DFT results

PdNbSi (space group Pnma, No. 62), (101) slab; r²SCAN; surface energy 2.4 J/m²
Pd$_2$Ni$_{13}$ (space group P$\bar{1}$, No. 2); r²SCAN; formation energy 0.1 eV per atom
GeSiTe$_3$ (space group P$\bar{3}$1m, No. 162), (10$\bar{1}$2) slab; r²SCAN; surface energy 0.1 J/m²
Zn$_2$MgS$_3$ (space group Imm2, No. 44); G0W0 with spin-orbit coupling; calculated band gap 4.1 eV
CrVO4-type vanadium(III) phosphate; r2SCAN+U; formation energy -2.6 eV per atom
Ta$_3$BiO$_9$ (space group Pnma, No. 62); the study of doping limits (r2SCAN, against HSE06's band edges); p-type doping limit above the valence-band top 1.47 eV; n-type doping limit below the conduction-band bottom 0.97 eV
In7 Pr1 Se20 (space group Cm); r2SCAN+rVV10 (remark: 4f levels left out); calculated least direct gap 1.09 eV
CoHf$_2$Si$_2$ (space group C2/m, No. 12), (10$\bar{1}$) slab; r²SCAN; work function 4.1 eV
Co$_7$Fe (space group Fm$\bar{3}$m, No. 225); r2SCAN+rVV10; net magnetic moment 1.9 μB per atom
Pd5SnP (space group P4/mmm); r²SCAN; net magnetic moment 0.0 μB per atom
Ru$_3$ZrO$_8$ (space group Immm, No. 71); r²SCAN; bulk modulus 244 GPa
Co$_3$Fe$_2$Ge (space group P$\bar{3}$m1, No. 164), (10$\bar{1}$3) slab; r²SCAN; surface energy 2.3 J/m²